{"formula": "Ga₈N₂AsP₃Sb₂", "sg": "C2", "xc": "r²SCAN", "formation enthalpy [eV atom⁻¹]": -0.3}